Simulation summary

compound  space group  method  reflectance (450 nm) [%]  reflectance (550 nm) [%]  reflectance (633 nm) [%]  reflectance (650 nm) [%]
ScRhIrGa  Pmmm  r²SCAN  52  51  48  49
La$_{6}$AgIn  I4/mmm  r²SCAN  65  70  68  68
Sc4Ag3In  R-3m  r²SCAN  43  43  43  43
α-YbPdSn  -  r²SCAN  49  51  54  53
LaY2Bi3  P-3m1  r2SCAN+rVV10  41  40  40  40
CuAl$_{2}$  Pnma  r²SCAN  76  72  75  75
ScCoPt$_{2}$  P4/mmm  r²SCAN  60  56  53  53
Ca$_{8}$Mg$_{2}$Sn  Immm  r²SCAN  49  53  59  60
Mg5Pd2  Ibam  r²SCAN  72  77  84  85
Nb12P7  P-6  r²SCAN  57  57  60  61
Sc$_{4}$Ga$_{2}$O  P2$_{1}$/m  r²SCAN  42  49  55  56
V$_{2}$WCr  P4/mmm  r²SCAN  58  59  57  57
ErCoC$_{2}$  Amm2  r²SCAN  39  34  38  39
Nb$_{5}$Co  Cmmm  r²SCAN  58  63  65  65
La2Pd3Zn4Sn  P-4m2  r²SCAN  50  57  59  60
Sc$_{8}$As$_{3}$P$_{3}$S  R$\bar{3}$m  r²SCAN  37  38  38  37